Simulation summary

[DD-r2SCAN] diamond (C), native carbon interstitial (C(i)), total magnetic moment 1 μB for q = -1 and 0 μB for q = -2, metastable configuration at q = -1: charge-state transition level (1-/2-) referenced to the VBM = 5.17 eV, charge-state transition level (1-/2-) under the CBM = 0.41 eV
[DD-RSH-CAM] zinc-blende ZnSe (F-43m, #216), strontium-for-zinc substitution (SrZn) (remark: not converged with the cell's size): charge-state transition level (1+/0) referenced to the VBM = 0.55 eV, charge-state transition level (1+/0) under the CBM = 2.53 eV
[HISS] 4H-SiC, hydrogen–chlorine complex (H(i)–Cl(C)), quasi-cubic C site, spin moment 0 μB in charge state +2 and 1 μB in charge state +1 (remark: this method missed its lab check): charge-state transition level (2+/1+) referenced to the VBM = 2.64 eV, charge-state transition level (2+/1+) under the CBM = 1.04 eV
[r2SCAN+rVV10+SOC] substitutional Ti on the Se site in freestanding InSe monolayer (remark: the same atoms are lower as another defect; such values missed their lab check): charge-state transition level (0/1-) referenced to the VBM = 2.03 eV, charge-state transition level (0/1-) under the CBM = 0.02 eV, ε(0/-1) vs. vacuum = -4.21 eV
[G0W0 from r2SCAN + r2SCAN relaxation energies] ZrHfO4 (P-1, #2), aluminum interstitial (Al(i)), ordered alloy (remark: a lower state may be missing; a charge may not be stable; the host's gap may be too narrow; the carriers probably lie mostly on the host's atoms; not converged with the cell's size; not checked against measurements): charge-state transition level (0/1-) referenced to the VBM = 5.22 eV
[DD-r2SCAN] zinc-blende ZnS (F-43m, #216), aluminum–silver complex (AlZn–AgZn), most stable configuration of each charge state (remark: not checked against measurements): charge-state transition level (1+/0) referenced to the VBM = 0.44 eV, pressure dependence of the (+1/0) level above EV, d(ET − EV)/dP = -7 meV/GPa, rate of change with pressure of EC − ET for the (+1/0) level = 69 meV/GPa
[DFT (r2SCAN)] added Ni atom in a-SiCN:H (H content 21 at.%), most stable site in each amorphous cell, cell-averaged (remark: not checked against measurements; the glass is a bond-switching model; the guest binds to a flaw of the glass in some cells; charge or spin leaves the guest in some cells; inside a band): charge-state transition level (3+/2+) referenced to the VBM = -0.29 eV
[hybrid DFT (HSE06)] tetragonal BaTiO3 (P4mm), interstitial Mn (remark: the perfect host is probably unstable at 0 K; a lower state may be missing; less sure for a partly filled d or f shell; the host's gap is unsure; this method missed its lab check): charge-state transition level (3+/2+) referenced to the VBM = 2.78 eV, charge-state transition level (3+/2+) under the CBM = 0.57 eV
[DFT (r2SCAN)] quartz (SiO2) (P3221, #154), sodium–germanium complex (Na(i)–Ge(Si)), total magnetic moment 0 μB for q = +1 and 1 μB for q = 0, metastable configuration at q = 0 (remark: one charge is never the lowest (negative U); this method missed its lab check): charge-state transition level (1+/0) referenced to the VBM = 5.04 eV, charge-state transition level (1+/0) under the CBM = 1.56 eV
[hybrid DFT (HSE06)] Al8SbAs7 (F-43m, #216), zirconium-for-aluminum substitution (ZrAl), ordered-alloy host, Wyckoff position 16e, coordinated by 4 As atoms (mean bond length 2.48 Å) (remark: less sure for a partly filled d or f shell; this method missed its lab check): charge-state transition level (1+/0) referenced to the VBM = 1.11 eV, charge-state transition level (1+/0) under the CBM = 0.56 eV
[r2SCAN with HSE06 band edges] alpha-TeO2 (P41212, #92), iridium-for-tellurium substitution (IrTe) (remark: spin-orbit coupling matters here, and is left out; less sure for a partly filled d or f shell; the host's gap may be too narrow): charge-state transition level (2+/1+) referenced to the VBM = 1.00 eV, charge-state transition level (2+/1+) under the CBM = 3.16 eV, charge-state transition level (1+/0) referenced to the VBM = 1.40 eV, charge-state transition level (1+/0) under the CBM = 2.77 eV, charge-state transition level (0/1-) referenced to the VBM = 1.88 eV, charge-state transition level (0/1-) under the CBM = 2.29 eV
[DFT (r2SCAN)] α-Al2O3, platinum-for-aluminum substitution (PtAl), spin magnetic moments of 1 and 0 μB in charge states +2 and +1, respectively (remark: one charge would lose its carrier to a band; this method missed its lab check): charge-state transition level (2+/1+) referenced to the VBM = -0.26 eV, charge-state transition level (2+/1+) under the CBM = 7.42 eV
[r2SCAN+rVV10+SOC] Ta_Hf paired with an adjacent V_S in unsupported monolayer 1T-HfS2 (remark: depends on the cell's size; such values missed their lab check): charge-state transition level (0/1-) referenced to the VBM = 1.82 eV, charge-state transition level (0/1-) under the CBM = -0.25 eV, ε(0/-1) vs. vacuum = -4.82 eV, charge-state transition level (1-/2-) referenced to the VBM = 2.38 eV, charge-state transition level (1-/2-) under the CBM = -0.82 eV, ε(-1/-2) vs. vacuum = -4.26 eV
[HISS] ZrSiO4 (I41/amd), La on Zr's site, net spin 1 μB at charge 0 and 0 μB at charge -1 (remark: this method missed its lab check): charge-state transition level (0/1-) referenced to the VBM = 0.92 eV, charge-state transition level (0/1-) under the CBM = 6.50 eV
[DFT (r2SCAN)] m-ZrO2, nitrogen-for-oxygen substitution (NO), oxygen site having 3 zirconium neighbours, mean distance 2.09 Å, excess of spin-up over spin-down worth 1 μB at charge +4 and 0 μB at charge +3, charge +4 relaxed to a metastable form (remark: it has rearranged away from the named sites; one charge is never the lowest (negative U); the spin is unsure; this method missed its lab check): charge-state transition level (4+/3+) referenced to the VBM = 0.70 eV, charge-state transition level (4+/3+) under the CBM = 3.45 eV
[DFT (r2SCAN)] cubic Y2O3, iron-for-yttrium substitution (FeY), yttrium site having 6 oxygen neighbours, mean distance 2.28 Å, excess of spin-up over spin-down worth 4 μB at charge -1 and 3 μB at charge -2, charge -1 relaxed to a metastable form (remark: this method missed its lab check): charge-state transition level (1-/2-) referenced to the VBM = 4.24 eV, charge-state transition level (1-/2-) under the CBM = 0.43 eV
[DD-r2SCAN] monoclinic Ga2O3, gold-for-gallium substitution (AuGa), Ga site surrounded by 6 O atoms averaging 2.00 Å away, m_tot(q = 0) = 0 μB, m_tot(q = -1) = 1 μB: charge-state transition level (0/1-) referenced to the VBM = 3.75 eV, charge-state transition level (0/1-) under the CBM = 1.79 eV
[DD-r2SCAN] diamond cubic Si, iron–gold complex (Fe(i)–Au(Si)), most stable configuration of each charge state (remark: the spin is unsure): charge-state transition level (0/1-) referenced to the VBM = 0.79 eV, pressure dependence of the (0/-1) level above EV, d(ET − EV)/dP = 3 meV/GPa, rate of change with pressure of EC − ET for the (0/-1) level = -20 meV/GPa
[r2SCAN with HSE06 band edges + a polaron self-interaction correction] Zn7MgSe8 (F-43m, #216), silver-for-magnesium substitution (AgMg), ordered alloy (remark: less sure for a partly filled d or f shell; may be too deep; the host's gap may be too narrow; this method missed its lab check): charge-state transition level (0/1-) referenced to the VBM = 0.90 eV, charge-state transition level (0/1-) under the CBM = 1.60 eV
[hybrid DFT (HSE06)] monoclinic HfO2 (P21/c), Ta on Hf's site next to interstitial H, net spin 0 μB at charge +2 and 1 μB at charge +1, in a metastable form at charge +1 (remark: one charge is never the lowest (negative U); the pair isn't bound at some charges): charge-state transition level (2+/1+) referenced to the VBM = 4.38 eV, charge-state transition level (2+/1+) under the CBM = 1.34 eV
[HSE06 + a hydrogenic model with r2SCAN's band mass] ZnMgSe2 (P-4m2, #115), aluminum-for-zinc substitution (AlZn), ordered alloy (remark: the host's gap may be too narrow; this method missed its lab check): charge-state transition level (1+/0) referenced to the VBM = 2.90 eV, charge-state transition level (1+/0) under the CBM = 0.04 eV
[r2SCAN with HSE06 band edges + a hydrogenic model with r2SCAN's band mass] Zn3MgSe4 (P-43m, #215), silver interstitial (Ag(i)), ordered alloy (remark: a lower state may be missing; less sure for a partly filled d or f shell; the host's gap may be too narrow): charge-state transition level (1+/0) referenced to the VBM = 2.61 eV, charge-state transition level (1+/0) under the CBM = 0.03 eV
[r2SCAN+rVV10 with HSE06 band edges] Al4Sb3As (P-43m, #215), phosphorus interstitial (P(i)), ordered alloy (remark: a lower state may be missing; spin-orbit coupling matters here, and is left out): charge-state transition level (1+/1-) referenced to the VBM = 0.61 eV, charge-state transition level (1+/1-) under the CBM = 0.81 eV
[hybrid DFT (HSE06)] wurtzite BeO (P63mc, #186), lithium-for-beryllium substitution (LiBe), spin magnetic moments of 1 and 0 μB in charge states 0 and -1, respectively: charge-state transition level (0/1-) referenced to the VBM = 0.88 eV, charge-state transition level (0/1-) under the CBM = 8.68 eV
[DD-r2SCAN] zinc-blende BN, titanium-for-boron substitution (TiB), spin magnetic moments of 0 and 1 μB in charge states +1 and 0, respectively: charge-state transition level (1+/0) referenced to the VBM = 3.58 eV, charge-state transition level (1+/0) under the CBM = 3.10 eV
[hybrid DFT (HSE06)] luzonite AlGa3As4 (P-43m, #215), nitrogen interstitial (N(i)), ordered alloy (remark: a lower state may be missing; a charge may not be stable; this method missed its lab check): charge-state transition level (1+/0) referenced to the VBM = 0.07 eV, charge-state transition level (1+/0) under the CBM = 1.61 eV
[hybrid DFT (HSE06)] GaAl3P4 (P-43m), interstitial Cr, an ordered alloy (remark: a lower state may be missing; a less sure level; less sure for a partly filled d or f shell; a charge may not be stable; this method missed its lab check): charge-state transition level (2+/1+) referenced to the VBM = 0.15 eV, charge-state transition level (2+/1+) under the CBM = 2.15 eV
[G0W0 from r2SCAN + r2SCAN relaxation energies] Al7BN8 (Cm, #8), iridium-for-boron substitution (IrB), ordered alloy (remark: spin-orbit coupling matters here, and is left out; less sure for a partly filled d or f shell; a charge may not be stable; an unsure finite-size correction; the carriers may be the host's own; the host's gap may be too narrow; not converged with the cell's size; not checked against measurements): charge-state transition level (3-/4-) referenced to the VBM = 5.26 eV
[DFT (r2SCAN)] anatase TiO2 (I41/amd, #141), magnesium-for-titanium substitution (MgTi), spin magnetic moments of 1 and 0 μB in charge states -1 and -2, respectively (remark: one charge is never the lowest (negative U); this method missed its lab check): charge-state transition level (1-/2-) referenced to the VBM = 0.23 eV, charge-state transition level (1-/2-) under the CBM = 2.29 eV
[DFT (r2SCAN)] zinc-blende InP (F-43m), Sn on In's site next to interstitial H, in its lowest form at each charge (remark: the pair may not be bound): charge-state transition level (2+/0) referenced to the VBM = 0.49 eV, pressure dependence of the (+2/0) level above EV, d(ET − EV)/dP = -25 meV/GPa, rate of change with pressure of EC − ET for the (+2/0) level = 111 meV/GPa
[hybrid DFT (HSE06)] rhombohedral AlLaO3, zinc interstitial (Zn(i)) (remark: a lower state may be missing; r2SCAN misplaces the host's 4f levels; the host's gap may be too narrow; this method missed its lab check): charge-state transition level (2+/1+) referenced to the VBM = 4.31 eV, charge-state transition level (2+/1+) under the CBM = 1.17 eV
[hybrid DFT (HSE06)] zinc-blende CdTe (F-43m), interstitial Al (remark: a lower state may be missing; spin-orbit coupling matters here, and is left out; the guest may have taken a host atom's site; this method missed its lab check): charge-state transition level (3+/1+) referenced to the VBM = 0.89 eV, charge-state transition level (3+/1+) under the CBM = 0.68 eV